DFT results

An O atom (neighbours Ga at 1.87 Å (which has 3 O), Zn at 1.98 Å (4 O), Zn at 2.01 Å (4 O), Zn at 2.11 Å (6 O); 2.68 Å from the defect) at an O vacancy (charge +1; the missing O was bonded to 1 In, 1 Ga and 1 Zn; nearest metals Ga at 1.7 Å, Zn at 2.1 Å, In at 2.2 Å, Zn at 2.8 Å and Zn at 3.0 Å) in a-InGaZnO4 was studied in HSE06 on r2SCAN geometries (remark: a learned potential made the glass; this form is never the stable one in HSE06), where its site-projected s spin magnetisation (PAW sphere) equals 0.004 electrons and its p component of the local spin magnetization in the PAW sphere equals 0.047 electrons.